- Ba2PCl(11-20) surface (R-3m, No. 166), t_film = 9.2 Å: SCAN VBM depth below vacuum 3.03 eV
- α-cristobalite SiO2(001) surface, t_film = 5.3 Å: LDA VBM depth below vacuum 7.99 eV; vs experiment: SiO2 (amorphous): ionisation energy 9.4 eV
- GaAlSbAs(11-20) surface (R3m, No. 160), t_film = 6.3 Å: LDA VBM depth below vacuum 5.06 eV
- Cs2FI(11-20) surface (R-3m, No. 166), t_film = 9.6 Å: LDA VBM depth below vacuum 5.37 eV
- Ta2O5(010) surface (Cmmm, No. 65), t_film = 6.5 Å: PBE VBM depth below vacuum 5.56 eV
- ferroelectric orthorhombic ZrO2(100) surface, t_film = 7.9 Å: HSE06@PBE VBM depth below vacuum 8.51 eV
- Zn2SSe(11-20) surface (R3m, No. 160), t_film = 7.8 Å: HSE06 VBM depth below vacuum 6.52 eV
- ZrSiN2O(010) surface (Cc, No. 9), t_film = 8.6 Å: HSE06 VBM depth below vacuum 6.75 eV
- GaAlAs2(010) surface (Cm, No. 8), t_film = 4.0 Å: HSE06@PBE VBM depth below vacuum 5.82 eV
- alpha-cristobalite-like CO2 (P41212), (001) surface, 7.0 Å film: PBE+D4 VBM depth below vacuum 9.12 eV
- Sb2SeTe2 (R3m, No. 160), two-dimensional crystal, 1-layer slab: PBE+D3(BJ) (remark: doubtful) VBM depth below vacuum 5.41 eV
- Mg2ZnO3 (Immm), (001) surface, 18.2 Å film: r2SCAN VBM depth below vacuum 4.57 eV